Simulation summary

According to M08-HX, NaSnBr3 (Cmc21) has a computed E$_{gap}$ of 5.00 eV.
At the DFT-HSE06 level, Ti2RhPtGa2 (P-6m2) (+1.6% biaxial strain in the (0001) plane) shows a computed E$_{gap}$ of 0.00 eV.
At the DFT-HSE06 level, hexagonal Ni$_{5}$Pd (P-6m2) shows a computed E$_{gap}$ of 0.00 eV.
According to mTASK, monoclinic Zn$_{3}$PbSe$_{2}$STe (Cm) (at the lattice parameters of CdZn$_{3}$Se$_{2}$STe) has a computed E$_{gap}$ of 1.47 eV.